First-principles data

When the reaction Ru(tmm)(CO)3 → Ru(tmm)(CO)2* + CO* (Ru(tmm)(CO)3 = tricarbonyl(trimethylenemethane)ruthenium) at a full inhibitor layer of benzenethiol (bound by PhSH → C6H5S* + ½ H2; 1.9 per nm²) on clean (0001) surface of ruthenium (surface cell area 1.57 nm²) is calculated with r2SCAN+rVV10 (remark: the inhibitors move aside, over an unknown barrier), the Bader atomic charge of the C atom taking part in the reaction, at the transition state is 0.55 e. We ran r2SCAN+rVV10 on the reaction Ru(EtCp)(dmpd) → C14H19Ru* + H* (by C-H scission; Ru(EtCp)(dmpd) = (2,4-dimethylpentadienyl)(ethylcyclopentadienyl)ruthenium) at a full inhibitor layer of butanethiol (bound by BuSH → C4H9S* + ½ H2; 6.1 per nm²), less one molecule per cell, on clean (111) surface of copper (surface cell area 1.48 nm²) (remark: an unconfirmed saddle) and found that its Bader atomic charge of the C atom taking part in the reaction, at the transition state is -0.03 e and its Bader atomic charge of the H atom taking part in the reaction, at the transition state is -0.15 e.